Mo10TiTa in P-1, #2 by DFT (PBEsol) -> lowest optical-branch frequency at the BZ center (negative for an imaginary mode) 135.7 cm^-1
Ga2InB2P5 in R3m, #160 by DFT (r2SCAN) -> lowest optical-branch frequency at the BZ center (negative for an imaginary mode) 53.30 cm^-1
ordered Na0.5Li0.5TaS2 in P-3m1, #164, -1% biaxial strain in the (0001) plane by LDA+SOC -> lowest optical-branch frequency at the BZ center (negative for an imaginary mode) 47.68 cm^-1
RuNaF6 in R-3, #148, +1% biaxial strain in the (0001) plane by PET-OMat-S (machine-learned potential) (remark: doubtful: it relaxed to a cell whose proportions differ from the given one's by over 8%) -> lowest optical-branch frequency at the BZ center (negative for an imaginary mode) 43.89 cm^-1
wurtzite AlP, at 1.5 GPa by DFT (r2SCAN) -> lowest optical-branch frequency at the BZ center (negative for an imaginary mode) 109.4 cm^-1, average κL at 300 K 100.2 W/m·K, basal-plane (⊥ c) lattice thermal conductivity at T = 300 K 102.7 W/m·K, lattice thermal conductivity parallel to c (300 K) 95.19 W/m·K, isotopically pure lattice thermal conductivity κ_pure at 300 K, averaged over x, y and z 100.2 W/m·K [experimental value: AlP (sphalerite, F-43m) at ambient pressure: thermal conductivity = 92 W/(m K) (300 K); AlP (zincblende, F-43m) at ambient pressure: thermal conductivity = 90 W/(m K) (298 K)]
Fr2ZnF5 in P4/mmm, -2% uniaxial strain along [110] by hybrid DFT (HSE06) -> lowest optical-branch frequency at the BZ center (negative for an imaginary mode) 40.50 cm^-1
TiSnS2Se2 in P3m1, #156, at 4 GPa by rVV10 -> lowest optical-branch frequency at the BZ center (negative for an imaginary mode) 22.93 cm^-1
NiPt2Sc in P4/mmm, #123 by DFT (LDA) -> lowest optical-branch frequency at the BZ center (negative for an imaginary mode) 114.8 cm^-1
AlGa3N3As in Cm, #8 by DFT (r2SCAN) -> lowest optical-branch frequency at the BZ center (negative for an imaginary mode) 83.60 cm^-1
TiMgO3 perovskite in Pnma, #62 by rigid-ion Morse (force field) -> lowest optical-branch frequency at the BZ center (negative for an imaginary mode) 95.40 cm^-1
MnFr2I2Cl4 in I4/mmm, #139, -1% biaxial strain in the (001) plane by DFT (r2SCAN) -> lowest optical-branch frequency at the BZ center (negative for an imaginary mode) 31.89 cm^-1
CuLa2LiO2S2 in P-4m2, #115 by PBEsol+D3 -> lowest optical-branch frequency at the BZ center (negative for an imaginary mode) 84.47 cm^-1
VCa3O4 in P2/c, #13 by DFT (PBEsol) -> lowest optical-branch frequency at the BZ center (negative for an imaginary mode) 168.1 cm^-1
SnPb2MgS4 in P2/m, #10, +2.4% uniaxial strain along [100], other dimensions held by DFT (PBEsol) -> lowest optical-branch frequency at the BZ center (negative for an imaginary mode) 38.97 cm^-1
InAgSe in Cmcm, #63, on the lattice of KInSe by DFT (PBEsol) -> lowest optical-branch frequency at the BZ center (negative for an imaginary mode) -86.31 cm^-1
monoclinic Cu2GeS3 in Cc, -0.75% biaxial strain in the (001) plane by DFT (PBEsol) -> lowest optical-branch frequency at the BZ center (negative for an imaginary mode) 66.55 cm^-1
ScSi2 in Cmcm, #63 by DFT (r2SCAN) -> lowest optical-branch frequency at the BZ center (negative for an imaginary mode) 158.6 cm^-1
B2AsN in P-4m2, #115, at 2 GPa by GFN1-xTB (tight binding) -> lowest optical-branch frequency at the BZ center (negative for an imaginary mode) 311.9 cm^-1
GaTiLu in P4/nmm, #129 by MACE-MPA-0 (machine-learned potential) (remark: doubtful: it relaxed to a cell whose proportions differ from the given one's by over 8%) -> lowest optical-branch frequency at the BZ center (negative for an imaginary mode) 66.64 cm^-1
ordered Ta1.5Nb0.5N in P3m1, #156 by DFT (PBEsol) -> lowest optical-branch frequency at the BZ center (negative for an imaginary mode) 65.56 cm^-1, basal-plane ρe-ph at 300 K 16.66 μΩ-cm, phonon-induced electrical resistivity in the c direction at 300 K 12.43 μΩ-cm, EPC constant λ 0.527, electron mean free path at 300 K 7.055 nm
A15 Cr3Ge by hybrid DFT (HSE06) -> lowest optical-branch frequency at the BZ center (negative for an imaginary mode) 160.0 cm^-1
Mo2W5Ta in I4/mmm, #139 by DFT (PBEsol) -> lowest optical-branch frequency at the BZ center (negative for an imaginary mode) 123.8 cm^-1, basal-plane ρe-ph at 300 K 4.404 μΩ-cm, phonon-induced electrical resistivity in the c direction at 300 K 4.439 μΩ-cm, EPC constant λ 0.233, electron mean free path at 300 K 21.39 nm
NbS2F2 in P-1, #2, at 4 GPa by rVV10 -> lowest optical-branch frequency at the BZ center (negative for an imaginary mode) 126.9 cm^-1
Ca6Ge2O in Fm-3m, #225, on the lattice of Ca6Sn2O by hybrid DFT (HSE06) -> lowest optical-branch frequency at the BZ center (negative for an imaginary mode) -68.35 cm^-1